gas-phase reaction Ni(MeCp)2 + H2O → Ni(MeCp)(OH) + MeCpH by PBE0-D3(BJ) => magnitude of the imaginary frequency at the transition state 764 cm^-1, O···H separation in the TS structure for the bond undergoing scission 1.401 Å, Ni···C separation in the TS structure for the bond undergoing scission 3.202 Å, R$_{TS}$(C-H) for bond formation 1.259 Å, R$_{TS}$(Ni-O) for bond formation 1.901 Å
hydroxylated bixbyite In$_{2}$O$_{3}$(111) surface with 3.4 bridging OH/nm², band of the antisymmetric Hf-Cl stretch of Cl bonded to Hf (mixed with the skeletal bend at In bonded to six O; the higher in wavenumber of 2 such; one mode per cell) at the reacting site after the step O-H* + HfCl4 → O-HfCl3* + HCl, 1.8 nm² cell by DFT (PBEsol) (remark: the product may have lower forms) => d$_{avg}$ of the bonds involved in the stretching mode 2.344 Å
Ce-alloyed polar Pca2₁ Hf$_{0.5}$Zr$_{0.5}$O$_{2}$ with Ce on 6.25% of cation sites, (001) film at -1% biaxial strain, one quasi-random Hf15Zr15Ce2O64 cell, uniform polarization reversal with oxygen crossing the cation planes, through Pbcm by r2SCAN+rVV10 => average relative displacement of anions and cations on polarization reversal 0.709 Å, Z* of an anion averaged over its travel -2.01 e
chlorinated α-Al2O3(0001), with 5.1 terminal Cl and 5.1 bridging OH per nm², surface Al atom (bonded to 3 O and Cl; 2.1 Å below the surface's top heavy atom; one of 7 alike) by r2SCAN+rVV10 => smallest bonded Al–O distance 1.74 Å, Al-O bond length (max) 1.84 Å, bond distance R(Al–Cl) 2.09 Å
monoclinic HfO$_{2}$ (space group P2$_{1}$/c), zirconium–vacancy complex ($\mathrm{Zr_{Hf}}$–$\mathrm{V_{O}}$), charge +2, on the O site with 3 Hf at 2.04 to 2.14 Å, atom: Zr with 6 O at 2.03 to 2.21 Å, part of the defect by r2SCAN meta-GGA => ground-state partial charge on zirconium from Bader analysis 2.61 e
SiH$_{3}$Br* dissociation into SiH$_{3}$* and Br* on Si-terminated C54 TiSi$_{2}$(111) with 17.6 Si adatoms per nm², 1.36 nm² cell by rev-vdW-DF2 (remark: this method missed its lab check on clean surfaces' barriers; the surface itself rearranges; the layer rearranges into a lower form than its reference; the layer has a lower arrangement that the search missed; counts from the reactant's rearranged layer; the search may have missed a lower arrangement of the layer) => activation energy from the adsorbed reactant 0.30 eV, transition-state energy relative to the separately adsorbed products 1.87 eV
the reaction Ti(cyclo[CCHCHCHCH])* → Ti* + cyclo[CCHCHCHCH]* on Al-terminated γ-TiAl(110) by optB88-vdW//rev-vdW-DF2 (remark: the same calculation in rev-vdW-DF2 missed its lab check) => activation energy from the adsorbed reactant 2.11 eV
rutile MgF2 (space group P42/mnm), H on F's site by DD-RSH-CAM => q$_{max}$ (stable charge states) 2 e, q$_{min}$ (lowest stable charge state) 0.00 e